Calculated properties

Calculations on adsorbed SH on bare Cu(111) (coverage 1.14 per nm², intact) with RPBE yield a shortest bond from adsorbate S to surface Cu of 2.32 Å.